DFT results

1. PdIr (space group R-3m), (10-11) surface, 4.7 Å film: GGA-PBE electronic DOS in a window of about ±0.2 eV centered on the Fermi energy 1.397 states/eV per atom
2. monoclinic TiSnS4 (space group C2/m, #12): r2SCAN+rVV10 electronic DOS in a window of about ±0.2 eV centered on the Fermi energy 0.113 states/eV per atom
3. cubic MnFe2Si (space group Fm-3m, #225): DFT-LDA electronic DOS in a window of about ±0.2 eV centered on the Fermi energy 1.014 states/eV per atom, mean carrier speed at the Fermi energy 1.351 10⁵ m/s, spin polarization ratio near the Fermi energy 95.20 %, maximum local spin moment 2.278 Bohr magnetons
4. ZrMoIr2Si2 (space group Pmc21), (010) surface, 14.5 Å film: r2SCAN+rVV10 electronic DOS in a window of about ±0.2 eV centered on the Fermi energy 0.605 states/eV per atom
5. C16 Zr2Fe, (101) facet, film thickness 8.3 Å: WC electronic DOS in a window of about ±0.2 eV centered on the Fermi energy 1.277 states/eV per atom
6. monoclinic HfTiSi2 (space group P21/m, #11): PW91 electronic DOS in a window of about ±0.2 eV centered on the Fermi energy 0.290 states/eV per atom
7. cubic NbC (space group F-43m, #216), (110) facet, film thickness 5.1 Å: GGA-PBEsol electronic DOS in a window of about ±0.2 eV centered on the Fermi energy 0.568 states/eV per atom
8. NiAs-type PtSb, (10-10) facet, film thickness 3.7 Å: GGA-PBE electronic DOS in a window of about ±0.2 eV centered on the Fermi energy 0.897 states/eV per atom
9. tetragonal ScTaMnCo (space group P4mm, #99): r²SCAN electronic DOS in a window of about ±0.2 eV centered on the Fermi energy 0.358 states/eV per atom, mean carrier speed at the Fermi energy 2.884 10⁵ m/s
10. K2PtCl6-type Rb2WCl6, (111) facet, film thickness 5.7 Å: GGA-PBE electronic DOS in a window of about ±0.2 eV centered on the Fermi energy 1.314 states/eV per atom
11. Cu, (0001)-oriented film, t ≈ 10 Å, outermost Cu atoms replaced with Co: GGA-PBEsol electronic DOS in a window of about ±0.2 eV centered on the Fermi energy 0.916 states/eV per atom, spin polarization ratio near the Fermi energy -62.21 %, maximum local spin moment 1.747 Bohr magnetons
12. Na2LiSn (space group P63/mmc): GGA-PBE electronic DOS in a window of about ±0.2 eV centered on the Fermi energy 0.744 states/eV per atom, shear modulus (VRH average) 7.45 GPa, aggregate Young's modulus Y (VRH) 19.66 GPa, elastic modulus C11 27.21 GPa, elastic modulus C12 16.93 GPa, elastic modulus C13 11.18 GPa
13. WMoGe2, (10-10)-oriented film, slab thickness of about 8 Å: GGA-PBE electronic DOS in a window of about ±0.2 eV centered on the Fermi energy 0.714 states/eV per atom
14. dhcp Co, (0001) facet, film thickness 4.0 Å: GGA-PBE electronic DOS in a window of about ±0.2 eV centered on the Fermi energy 0.784 states/eV per atom, spin polarization ratio near the Fermi energy -60.12 %, maximum local spin moment 1.690 Bohr magnetons
15. cubic Li2AgPd (space group Fm-3m, #225): GGA-PBE electronic DOS in a window of about ±0.2 eV centered on the Fermi energy 0.219 states/eV per atom, mean carrier speed at the Fermi energy 9.493 10⁵ m/s
16. η-AuSn4 (space group Ccce), (001) surface, 9.8 Å film: vdW-DF (remark: doubtful) electronic DOS in a window of about ±0.2 eV centered on the Fermi energy 0.533 states/eV per atom
17. rock salt ZrN (space group Fm-3m, #225): GGA-PBE electronic DOS in a window of about ±0.2 eV centered on the Fermi energy 0.328 states/eV per atom, mean carrier speed at the Fermi energy 10.30 10⁵ m/s
18. monoclinic CoAuSe4 (space group P21/c, #14), (010) facet, film thickness 6.0 Å: GGA-PBE (remark: doubtful) electronic DOS in a window of about ±0.2 eV centered on the Fermi energy 0.522 states/eV per atom
19. LaBC (space group I4mm), (100) surface, 6.0 Å film: GGA-PBEsol electronic DOS in a window of about ±0.2 eV centered on the Fermi energy 0.565 states/eV per atom
20. fluorite-type AuIn2, (110) facet, film thickness 9.2 Å: GGA-PBEsol (remark: doubtful) electronic DOS in a window of about ±0.2 eV centered on the Fermi energy 0.394 states/eV per atom
21. orthorhombic IrCoNiCu (space group Pmm2, #25): GGA-PBE electronic DOS in a window of about ±0.2 eV centered on the Fermi energy 1.176 states/eV per atom, mean carrier speed at the Fermi energy 2.619 10⁵ m/s, spin polarization ratio near the Fermi energy -9.95 %, maximum local spin moment 1.613 Bohr magnetons
22. PdNiSi2 (space group Pmc21), (010) surface, 11.7 Å film: GGA-PBEsol electronic DOS in a window of about ±0.2 eV centered on the Fermi energy 0.478 states/eV per atom
23. trigonal GaVC2 (space group P3m1, #156): revPBE electronic DOS in a window of about ±0.2 eV centered on the Fermi energy 0.281 states/eV per atom
24. cubic TiTaRe2 (space group Fm-3m, #225), (110) facet, film thickness 6.7 Å: r²SCAN electronic DOS in a window of about ±0.2 eV centered on the Fermi energy 1.048 states/eV per atom
25. rhombohedral Cu6Zn (space group R-3m, #166), (11-20) facet, film thickness 6.4 Å: WC electronic DOS in a window of about ±0.2 eV centered on the Fermi energy 0.371 states/eV per atom
26. orthorhombic NiSi (space group Pnma, #62), (001) facet, film thickness 11.0 Å: r²SCAN electronic DOS in a window of about ±0.2 eV centered on the Fermi energy 0.350 states/eV per atom
27. tetragonal LiAl3 (space group I4/mmm, #139), (100) facet, film thickness 8.1 Å: GGA-PBE electronic DOS in a window of about ±0.2 eV centered on the Fermi energy 0.381 states/eV per atom
28. hexagonal TaNbC2 (space group P-6m2, #187), (11-20) facet, film thickness 5.6 Å: GGA-PBEsol electronic DOS in a window of about ±0.2 eV centered on the Fermi energy 0.267 states/eV per atom
29. MoSiC2 (space group P3m1): PW91 (remark: doubtful) electronic DOS in a window of about ±0.2 eV centered on the Fermi energy 0.285 states/eV per atom
30. Mo2Co2NiSi4 (space group P3m1), (11-20) surface, 5.6 Å film: GGA-PBEsol electronic DOS in a window of about ±0.2 eV centered on the Fermi energy 0.646 states/eV per atom
31. Cr2TiS4 (space group C2/m), (001) surface, 15.8 Å film: r²SCAN electronic DOS in a window of about ±0.2 eV centered on the Fermi energy 0.569 states/eV per atom, spin polarization ratio near the Fermi energy 56.33 %, maximum local spin moment 2.705 Bohr magnetons
32. orthorhombic NbW (space group Cmme, #67), (010) facet, film thickness 6.8 Å: GGA-PBEsol electronic DOS in a window of about ±0.2 eV centered on the Fermi energy 1.002 states/eV per atom